First-principles data

compound	space group	theory	remark	magnetic moment [μB per atom]
lead bromide iodide (PbIBr)	I4/m	r2SCAN+rVV10	-	0.0
K2Co(CO3)2	P-1	r2SCAN+rVV10	-	0.0
BiMgO$_{2}$Br	Amm2	r2SCAN+rVV10	-	0.0
CaPdPb	Pnma	DFT (PBE)	-	0.0
MgGeB$_{2}$O$_{6}$	C2/c	DFT (r2SCAN)	-	0.0
ferroelectric RbH2PO4	Fdd2	r2SCAN+rVV10	-	0.0
Ba$_{2}$Mn$_{3}$ZnAs$_{4}$	C222	DFT (r2SCAN)	-	0.5
Sr$_{3}$Pt$_{17}$Au$_{5}$	R3m	DFT (r2SCAN)	-	0.0
Li$_{2}$MgGe	F-43m	DFT (r2SCAN)	-	0.0
LiVN	P4/nmm	DFT (r2SCAN)	-	0.0
Ba3FeIrO7	I4mm	DFT (r2SCAN)	the magnetic order is undecided	0.0
PrMn$_{2}$Si$_{2}$	I4/mmm	DFT (PBE)	4f moments left out	0.0
Ti$_{2}$Nb$_{3}$Ge$_{3}$	Cmcm	DFT (r2SCAN)	-	0.0
Bi2ZnTiO6	Pmm2	HSE06+D3	-	0.0
sodium orthostannate (Na$_{4}$SnO$_{4}$)	I-4	r2SCAN+rVV10	-	0.0
Ag$_{2}$HgSnSe$_{4}$	I-4	r2SCAN+rVV10	-	0.0
Th(CO$_{3}$)(TeO$_{3}$)	P2$_{1}$/c	DFT (r2SCAN)	-	0.0
NpOsPt	R3m	DFT (PBE)	-	1.2
CaRu$_{2}$GeAs	I4mm	r2SCAN+rVV10	-	0.0
SrP$_{2}$O$_{3}$N$_{2}$	Pmc2$_{1}$	DFT (PBE)	-	0.0
LaAsSe	Pnma	DFT (PBE)	-	0.0
BaPt2Cd7	P6/mmm	DFT (r2SCAN)	-	0.0
sodium thioantimonite (Na$_{3}$SbS$_{3}$)	R3m	DFT (r2SCAN)	-	0.0
NiMn$_{2}$TeO$_{6}$	R3	r2SCAN+U	-	0.2